- Nb2V2C3 (space group C2/m, no. 12): r2SCAN meta-GGA density 6.73 g/cm³, energy above competing phases 3 meV/atom, cohesive energy 7.08 eV/atom, states at Fermi level 0.50 per eV per atom
- DyErNi3P3O (space group P4/nmm): r2SCAN meta-GGA density 8.07 g/cm³, energy above competing phases 21 meV/atom, states at Fermi level 0.44 per eV per atom
- RbCl (space group P63/mmc): r2SCAN meta-GGA density 2.79 g/cm³, energy above competing phases 24 meV/atom, cohesive energy 3.22 eV/atom [measured: RbCl (Fm-3m): cohesive energy = 3.35 eV per atom (from formation heats); RbCl (cubic, Fm-3m): density = 2.76 g/cm³ (298 K)]
- ThCuSiTe (space group P4/nmm, no. 129): r2SCAN meta-GGA density 8.27 g/cm³, cohesive energy 4.64 eV/atom, states at Fermi level 0.405 per eV per atom
- TaMoO4 (space group I41md, no. 109): r2SCAN+U density 7.85 g/cm³, energy above competing phases 11 meV/atom
- TiCdAl38Sb40 (space group R3m): r2SCAN+rVV10 density 4.28 g/cm³, energy above competing phases 29 meV/atom, cohesive energy 3.47 eV/atom, states at Fermi level 0.09 per eV per atom
- Rh2Ir (space group Cmcm, no. 63): r2SCAN meta-GGA density 15.87 g/cm³, energy above competing phases 27 meV/atom, cohesive energy 6.00 eV/atom, states at Fermi level 1.14 per eV per atom
- CdGa2SnP4 (space group P-42m, no. 111): r2SCAN meta-GGA density 4.52 g/cm³, energy above competing phases 43 meV/atom, cohesive energy 3.25 eV/atom
- TiGe7O16 (space group P2, no. 3): r2SCAN meta-GGA density 6.06 g/cm³, energy above competing phases 40 meV/atom, cohesive energy 5.19 eV/atom
- Y2Cu3O6 (space group C2/m, no. 12): r2SCAN+U density 5.69 g/cm³, energy above competing phases 111 meV/atom
- MgGe3Te4 (space group Pm-3m, no. 221): r2SCAN+rVV10 density 5.98 g/cm³, cohesive energy 3.27 eV/atom
- CuBe2BS4 (space group P-42m, no. 111): r2SCAN meta-GGA density 3.20 g/cm³, energy above competing phases 68 meV/atom, cohesive energy 4.45 eV/atom
- GeSiAs2 (space group Pnma): r2SCAN+rVV10 density 4.40 g/cm³, cohesive energy 3.81 eV/atom
- LiPd2Al4 (space group R-3m): DFT (PBEsol) density 5.12 g/cm³, states at Fermi level 0.31 per eV per atom
- NaSc3O3N (space group Pm-3m): r2SCAN meta-GGA density 4.17 g/cm³, energy above competing phases 73 meV/atom, cohesive energy 6.20 eV/atom, states at Fermi level 0.16 per eV per atom
- In7HfO12 (space group R-3, no. 148): r2SCAN meta-GGA density 7.29 g/cm³, energy above competing phases 89 meV/atom, cohesive energy 4.89 eV/atom, states at Fermi level 0.06 per eV per atom
- Cs2RbBaBi4O12 (space group P4/mmm, no. 123): r2SCAN+rVV10 density 8.04 g/cm³, energy above competing phases 25 meV/atom, cohesive energy 3.94 eV/atom, states at Fermi level 0.05 per eV per atom
- Sc2HfO5 (space group C2/m): r2SCAN meta-GGA density 5.42 g/cm³, energy above competing phases 122 meV/atom, cohesive energy 7.30 eV/atom
- L12 Fe3Ni (space group Pm-3m): revTPSS density 8.47 g/cm³, states at Fermi level 1.18 per eV per atom
- PtAu3H (space group R3m, no. 160): r2SCAN meta-GGA density 17.97 g/cm³, energy above competing phases 56 meV/atom, states at Fermi level 0.26 per eV per atom
- CsW(O2)F5 (space group C2, no. 5): r2SCAN+rVV10 density 4.88 g/cm³, energy above competing phases 96 meV/atom, cohesive energy 4.71 eV/atom
- K4MgP14 (space group C2/c, no. 15): r2SCAN meta-GGA density 1.96 g/cm³, energy above competing phases 30 meV/atom, cohesive energy 3.21 eV/atom
- InGeTe (space group R-3m): r2SCAN+rVV10 density 5.61 g/cm³, energy above competing phases 38 meV/atom, cohesive energy 3.32 eV/atom, states at Fermi level 0.01 per eV per atom
- wurtzite beryllium sulfide (space group P63mc, no. 186): r2SCAN meta-GGA density 2.35 g/cm³, energy above competing phases 8 meV/atom, cohesive energy 4.58 eV/atom [measured: BeS (F-43m): cohesive energy = 4.27 eV per atom (heats of formation); BeS (cubic, F-43m): density = 2.36 g/cm³ (298 K)]
- PrMoN3 (space group I41, no. 80): r2SCAN meta-GGA density 6.32 g/cm³, energy above competing phases 38 meV/atom
- SiSF8 (space group P1, no. 1): r2SCAN+rVV10 density 2.61 g/cm³, cohesive energy 4.01 eV/atom
- Sr6Sn2NF (space group Fm-3m): r2SCAN meta-GGA density 4.65 g/cm³, energy above competing phases -40 meV/atom, cohesive energy 3.64 eV/atom
- Li7MgTe2 (space group R3m): r2SCAN+rVV10 density 2.63 g/cm³, energy above competing phases 128 meV/atom, cohesive energy 2.41 eV/atom, states at Fermi level 0.23 per eV per atom
- Sc3Hf2Ti2Ge2N10 (space group P-3m1, no. 164): r2SCAN+rVV10 density 6.87 g/cm³, cohesive energy 6.47 eV/atom, states at Fermi level 0.20 per eV per atom
- Ba2Ni2Ag (space group P-3m1, no. 164): r2SCAN meta-GGA density 5.32 g/cm³, energy above competing phases 124 meV/atom, cohesive energy 3.24 eV/atom
- PtAsP (space group P213, no. 198): r2SCAN meta-GGA density 9.90 g/cm³, energy above competing phases 17 meV/atom, cohesive energy 4.65 eV/atom
- delafossite AgScO2 (space group R-3m, no. 166): r2SCAN+rVV10 density 5.63 g/cm³, energy above competing phases -24 meV/atom, cohesive energy 5.80 eV/atom